First-principles data

| Compound | Symmetry | System | Functional | Remark | Change in relaxed work of separation per H atom (bulk-to-surface segregation energy, negative if embrittling) [eV] | Relaxed (W_sep − W_sep,pure)/W_sep,pure [%] |
|---|---|---|---|---|---|---|
| cubic Mo | Im-3m | (100) cleavage through a layer of interstitial H, 1 H per 4 primitive in-plane unit cells (planar density 2.52 × 10¹⁴ cm⁻²), electrically neutral cell, fracture plane between layers initially 1.58 Å apart | DFT-r2SCAN | r2SCAN probably overstates the clean faces' magnetism | -1.42 | -8.4 |